First-principles data

1. CoPt2 (P-62m), (10-10) surface, 18.9 Å film: DFT (LDA) work function 5.5 eV